Computed values

| compound | functional | remark | result | experiment |
|---|---|---|---|---|
| Ni2Si/Si (110) interface, with W segregated at the interface | r2SCAN with HSE06 band edges | this method failed its lab check | ΦBn 0.46 eV; ΦBp 0.66 eV | - |
| hexagonal LaCu2 (10-10)/antiferroelectric PbZrO3 (100) interface | r2SCAN+rVV10 with HSE06 band edges | this method failed a lab check: a barrier's change between two metals on one substrate | ΦBn 0.74 eV; ΦBp 2.79 eV | - |
| La/InGaP2 (001) interface | r2SCAN with HSE06 band edges | this method failed a lab check: a barrier's change between two contacts on one III–V crystal; this method failed a lab check: a barrier's change between two nitrides or other such compounds on Si or Ge | ΦBn 0.16 eV; ΦBp 1.57 eV | - |
| Ta/4H-SiC (000-1) interface | r2SCAN with HSE06 band edges | this method failed its lab check | ΦBn 0.61 eV; ΦBp 2.53 eV | Ta on SiC (4H): Schottky barrier for electrons 1.1 eV (film, (0001) face, n-type, I-V) |
| CoSi2 (111)–1L h-BN interface | r2SCAN+rVV10 with HSE06 band edges | - | ΦBn 3.762 eV; ΦBp 1.859 eV | - |
| L12 Ni3Si (111)/hexagonal MnTe (0001) interface | r2SCAN+rVV10 with HSE06 band edges | this method failed a lab check: a barrier's change between two metals on one substrate | ΦBn 0.97 eV; ΦBp 0.10 eV | - |
| body-centered cubic Ta (110)/tetragonal SrTiN2 (001) interface | r2SCAN+rVV10 with HSE06 band edges | this method failed a lab check: a barrier's change between two metals on one substrate | ΦBn -0.08 eV; ΦBp 1.99 eV | - |
| Fm-3m NiSi2(110) on I-42d ZnSiAs2(110) | r2SCAN+rVV10 with HSE06 band edges | this method failed a lab check: a barrier's change between two metals on one substrate | ΦBn 0.98 eV; ΦBp 0.71 eV | - |
| film of Cu3Au (111) on β-silicon nitride-structured Si3N4 (0001) | r2SCAN+rVV10 with HSE06 band edges | - | ΦBn 3.93 eV | - |
| monolayer WSSe (S side down) on Sn(101) | r2SCAN+rVV10 with HSE06 band edges | this method failed a lab check: a barrier's change between two contacts, against spectra | ΦBn 0.557 eV; ΦBp 1.373 eV | - |
| amorphous La0.8Al0.2O1.5 on Ge | r2SCAN with hybrid band edges | a learned potential made the glass; this method failed its lab check | electron injection barrier 2.79 eV; hole injection barrier 2.079 eV | - |
| bcc Cr (100)/6H SiC (10-10) interface | r2SCAN+rVV10 with HSE06 band edges | this method failed a lab check: a barrier's change between two metals on one substrate | ΦBn 1.51 eV; ΦBp 1.40 eV | - |